Simulation summary

Within rVV10, the point defect V_N[0] (site 1 of 2) in BN in P-6m2, hexagonal (B-rich limit, 48-atom supercell) is found to have a formation energy of 5.11 eV.

Within MS-PBEl, the point defect V_Y[0] in InYSe2 in R3m, rhombohedral (supercell size: 28 atoms, reference: pure elements) (remark: doubtful: it includes the strain energy of another functional's geometry) is found to have a formation energy of 4.35 eV.

Within r2SCAN+D3(BJ)-ATM, the point defect Sn_Cu[0] in SnCuPd2 in P4/mmm, tetragonal (supercell size: 32 atoms, reference: pure elements) (remark: doubtful) is found to have a formation energy of 0.85 eV.

Within r2SCAN+SOC, the point defect Ru_Ag[0] in AlAgRuTi in I-4m2, tetragonal (supercell size: 36 atoms, reference: pure elements) is found to have a formation energy of -1.99 eV.

The point defect V_Y[0] (8-fold site) in Zn2PtY3 in P-3m1, trigonal (supercell size: 36 atoms, reference: pure elements) was studied in r2SCAN (remark: doubtful), where its formation energy equals 2.49 eV.

The point defect V_S[0] (site 2 of 2) in Zr2S3 in C2/m, monoclinic (S-rich limit, 30-atom supercell) was studied in HSE06 (remark: doubtful: it includes the strain energy of another functional's geometry), where its formation energy equals 3.56 eV.

The point defect Mg_Cd[0] (site 1 of 2) in ordered Mg0.5Cd0.5S in P3m1, trigonal (supercell size: 32 atoms, reference: pure elements) was studied in PBEsol+D3(BJ), where its formation energy equals -1.68 eV.

Within r2SCAN+rVV10, the point defect O_i[0] in Ni2Pt2Co in R3m, rhombohedral (supercell size: 35 atoms, reference: pure elements) (remark: doubtful: it includes the strain energy of another functional's geometry) is found to have a formation energy of 3.08 eV.

The point defect V_Sr[0] in GaPd2Sr in P6_3/mmc, hexagonal (supercell size: 32 atoms, reference: pure elements) was studied in r2SCAN+SOC (remark: doubtful), where its formation energy equals 3.29 eV.

Within r2SCAN, a neutral H interstitial in Cd6SSe4Te in Cm (36-atom cell, from the pure elements) is found to have a formation energy of 1.78 eV.

Within HSE06, a neutral Cu vacancy in YCu3O4 in Pm-3n (32-atom cell, from the pure elements) (remark: doubtful: it includes the strain energy of another functional's geometry) is found to have a formation energy of 0.20 eV.

The point defect V_B[0] (site 1 of 2) in WTiB2 in Amm2, orthorhombic (supercell size: 28 atoms, reference: pure elements) was studied in HSE06 (remark: doubtful: it includes the strain energy of another functional's geometry), where its formation energy equals 3.20 eV.

Within r2SCAN, the point defect V_Ba[0] (4-fold site) in InMgBa4 in P4/mmm, tetragonal (supercell size: 24 atoms, reference: pure elements) is found to have a formation energy of 1.50 eV.

Within HSE06, the point defect V_Al[0] (site 1 of 3) in Al4AgAu3La2 in P-4m2, tetragonal (supercell size: 30 atoms, reference: pure elements) (remark: doubtful: it includes the strain energy of another functional's geometry) is found to have a formation energy of 2.19 eV.

Within r2SCAN, a neutral Se vacancy (next to 4 Pb and 2 Sn) in MgPb2Sn2Se5 in Imm2 (30-atom cell, from the pure elements) is found to have a formation energy of 2.24 eV.

The point defect Sc_Rh[0] in RhRuNbSc in F-43m, cubic (supercell size: 32 atoms, reference: pure elements) was studied in r2SCAN+SOC, where its formation energy equals 1.80 eV.

Within r2SCAN, the point defect Ni_Sc[0] in Ni3ScB2 in Imma, orthorhombic (supercell size: 36 atoms, reference: pure elements) is found to have a formation energy of 1.80 eV.

Within MACE-MPA-0 (machine-learned potential), the point defect Ir_Sc[0] (15-fold site) in IrSc3O in Cmcm, orthorhombic (supercell size: 30 atoms, reference: pure elements) is found to have a formation energy of 1.78 eV.

The point defect V_Sn[0] in Sn3AuCa3Ge2 in P31m, trigonal (supercell size: 27 atoms, reference: pure elements) was studied in MACE-MPA-0 (machine-learned potential), where its formation energy equals 0.46 eV.

Within LDA, a neutral Al-on-Cr antisite in CrPt2Al in P4/mmm (32-atom cell, from the pure elements) (remark: doubtful: it includes the strain energy of another functional's geometry) is found to have a formation energy of -2.19 eV.

Within r2SCAN, the point defect Ne_i[0] in Ta2Hf3Ge3 in P6_3/mcm, hexagonal (supercell size: 32 atoms, reference: pure elements) is found to have a formation energy of 4.15 eV.

The point defect V_S[0] (next to 3 Zr) in NbZr3S8 in R-3m, rhombohedral (supercell size: 24 atoms, reference: pure elements) was studied in rVV10, where its formation energy equals 3.76 eV.

The point defect Sc_Zn[0] (site 1 of 3) in Zn3Au4Sc in P4/mmm, tetragonal (supercell size: 32 atoms, reference: pure elements) was studied in PBEsol, where its formation energy equals -0.27 eV.

Within PBEsol, the point defect V_Te[0] (site 5 of 7) in Zn6HgTe7 in P1, triclinic (supercell size: 28 atoms, reference: pure elements) is found to have a formation energy of 3.03 eV.